La$_2$FeZnO$_6$ (R$\bar{3}$), at 10 GPa | r²SCAN (remark: doubtful; without LO-TO splitting) | highest zone-center phonon frequency 702 cm⁻¹